DFT results

Formula & Symmetry & Case & Theory & Remark & Result \\
\hline
hydrogenated amorphous silicon carbon nitride (SiCN:H) with 39 at.% H (model composition Si36N22C28H54) & - & one He atom, at one cell's lowest site, centred 2.29 Å from the nearest atom of the undisturbed glass, closest contact He to H 2.30 Å, at rest & r²SCAN+rVV10 & the glass is a bond-switching model & net Bader charge of the helium atom -0.01 e; maximum displacement d_max of any glass atom 0.02 Å; strain energy E_strain of the host glass 0.00 eV \\
isolated system of one neutral bromine atom and one neutral lutetium atom & - & lowest electronic state found, relative to the separate atoms & scalar-relativistic ωB97M-V & not checked against measurements & E_int at R = 0.8 Å 509.7 eV; E_int at R = 0.9 Å 316.9 eV; E_int at R = 1 Å 201.1 eV; E_int at R = 1.1 Å 129.5 eV; E_int at R = 1.2 Å 85.41 eV; E_int at R = 1.3 Å 56.93 eV \\
surface reaction SiH3F_ads → SiH3_ads + F_ads on single-crystal W(110) & - & - & rev-vdW-DF2 & it probably has a faster way to split & fluorine-silicon distance in the activated complex (bond being broken) 2.23 Å; ν_imag of the transition state (magnitude, slab frozen) 213 cm^-1; net Bader charge of the adsorbate at the transition state -0.97 e; ZPE correction to Ea,fwd -0.01 eV \\
wurtzite aluminium nitride & P6_3mc & substitutional zirconium impurity at the aluminum site, net spin 0 μB at charge +1 and 1 μB at charge 0 & HISS & such values missed their lab check & Franck–Condon relaxation energy in charge state +1 after a vertical transition from charge state 0 0.88 eV; dimensionless Huang–Rhys coupling constant S for the defect relaxing in charge state +1 from its charge 0 geometry 17; effective vibrational energy ħΩ of the charge +1 state along the +1/0 configuration coordinate 46 meV; Franck–Condon relaxation energy in charge state 0 after a vertical transition from charge state +1 0.85 eV; dimensionless Huang–Rhys coupling constant S for the defect relaxing in charge state 0 from its charge +1 geometry 17; effective vibrational energy ħΩ of the charge 0 state along the +1/0 configuration coordinate 43 meV \\
isolated system of one neutral chlorine atom and one neutral lanthanum atom & - & lowest electronic state found, head-on collision, by centre-of-mass energy & scalar-relativistic PBE0 & not checked against measurements & distance of closest approach r0 at E = 1 eV 1.848 Å; distance of closest approach r0 at E = 3 eV 1.785 Å; distance of closest approach r0 at E = 10 eV 1.639 Å; distance of closest approach r0 at E = 30 eV 1.422 Å; distance of closest approach r0 at E = 100 eV 1.133 Å; distance of closest approach r0 at E = 300 eV 0.850 Å \\
gas-phase reaction [GeCl2]2 → 2 GeCl2 & - & - & r²SCAN-D4//PBE0-D3(BJ) & not checked against measurements & enthalpy of dissociation at 298 K 76.2 kJ/mol \\
the reaction Ti(CH3CH(CH3)O)4* + H* → Ti(CH3CH(CH3)O)3* + CH3CH(CH3)OH* on Al-terminated γ-TiAl(110) & - & - & RPBE//rev-vdW-DF2 & - & E_act vs. separately adsorbed reactants 1.72 eV \\
the aqueous cleavage of the Si-O bond of Si(OSiH3)(OH)2-OSiH3 (a cluster model of SiO2) by water (helped by H3PO4) & - & 3 further explicit waters, etchant at 1 mol/L, associative path & LC-ωPBE-D3(BJ)/SMD//B3LYP-D4 & this method missed its lab check & Gibbs free energy of activation ΔG‡ at 25 °C for the greatest climb from the reactants or any previously reached minimum 83.3 kJ/mol; log10 of the per-bond transition state theory rate in s⁻¹ at 25 °C in 1 M etchant -1.8 \\
a-In–Ga–Zn–O with cation ratio In:Ga:Zn = 4:2:3 & - & Zn atom (with a share of the trapped electrons; neighbours O at 1.92, 2.01 and 2.09 Å; nearest metal In at 2.65 Å; 4.87 Å from the defect) at interstitial H (charge -1; as a hydroxyl; nearest metals In at 2.6 Å, In at 2.8 Å, Zn at 2.8 Å, In at 2.9 Å and Zn at 3.0 Å) & LAK ΔSCF on r²SCAN geometries & not checked against measurements; a learned potential made the glass; it may ionize in a larger cell; metals trap two of the electrons, and in HSE06 such forms are almost never as stable as charge +1; without the cell's charged background, about 0.2 eV higher per unit of positive charge & Zn 2p core-level binding energy shift relative to the Zn average in the defect-free film -0.23 eV \\
gaseous BiMe⁻ & - & anion of: methylbismuth & ωB97M-V//ωB97X-D3(BJ) & - & spin degeneracy of the electronic ground state 2 \\
wurtzite zinc monoxide & P6_3mc & substitutional copper impurity at the zinc site complexed with a substitutional tin impurity at the zinc site, charge +1, atom: O with 1 Sn at 1.95 Å, 2 Zn at 2.01 Å and 1 Cu at 2.31 Å, 2.0 Å from the defect & r²SCAN ΔSCF & such values missed their lab check & O 1s binding energy shift with respect to the pristine bulk 0.88 eV; initial-state contribution to the O 1s core-level shift relative to the perfect crystal 1.07 eV; ΔEB(O 1s) due to final-state effects (vs. the pristine host) -0.19 eV \\
La on Zr's site in a stack of monoclinic ZrO2(010) between TiN(001) electrodes with 5.5 more O per nm² & - & 2.8 Å from the electrode's outer plane at interface 1, at a site bonded to 7 O, 9.2×10¹³ per cm² & r2SCAN meta-GGA & one site in one model & defect-induced gain in Bader electrons of the electrode -0.21; shortest bond distance from the La atom, to a neighboring O 2.22 Å; Bader effective charge of the La atom (negative = electrons gained) 2.15 e \\